According to optB88-vdW on rev-vdW-DF2 geometries, an ordered monolayer of the carboxylic acid C8H8O2 (R-COOH → RCOO* + H*, R = benzyl, H* on a surface anion) on adsorbate-free rutile-type SnO<sub>2</sub>(110) (4.66 molecules per square nanometre, with 2 in the computational cell) (remark: not checked against measurements; sensitive to the slab's thickness; not every molecule is bonded to the surface; protons moved, so the layer isn't quite the equation's product) has a reaction energy per molecule (from the uncoated surface and the gas, negative if favourable) of -2.40 eV.
At the BEEF-vdW on rev-vdW-DF2 geometries level, an ordered monolayer of the carboxylic acid C11H5F17O2 (R-COOH → RCOO* + H*, R = 1H,1H,2H,2H-perfluorodecyl, H* on a surface anion) on clean monoclinic ZrO<sub>2</sub>(001) (3.73 molecules per square nanometre, with 1 in the computational cell) (remark: not checked against measurements; the surface may rebuild to a lower form; includes a rearrangement of the surface) shows a reaction energy per molecule (from the uncoated surface and the gas, negative if favourable) of -2.49 eV.
According to rev-vdW-DF2, an ordered monolayer of the carboxylic acid C5H10O2 (R-COOH → RCOO* + ½ H2, R = butyl) on bare Ni(111) (3.85 molecules per nm², 1 per cell) (remark: not checked against measurements) has a reaction energy per molecule (from the uncoated surface and the gas, negative if favourable) of -1.14 eV, a reaction energy per area (from the uncoated surface and the gas, negative if favourable) of -4.4 eV/nm² and a work function of the uncoated surface of 5.37 eV.
At the optB88-vdW on rev-vdW-DF2 geometries level, an ordered monolayer of the amine C4H11N (R-NH2 → RNH2*, R = butyl) on adsorbate-free rutile-type TiO<sub>2</sub>(110) (3.49 molecules per square nanometre, with 2 in the computational cell) (remark: not checked against measurements; sensitive to the slab's thickness) shows a reaction energy per molecule (from the uncoated surface and the gas, negative if favourable) of -1.70 eV.